DFT results

Crystal  Symmetry  System  Theory  Result
AsF5  P63/mmc  (21-30) surface  r2SCAN+rVV10  surface energy 0.10 J/m²
half-Heusler MgPtSn  -  -  DFT (r2SCAN)  density 8.99 g/cm³; energy above competing phases -34 meV/atom; cohesive energy 4.28 eV/atom; states at Fermi level 0.41 per eV per atom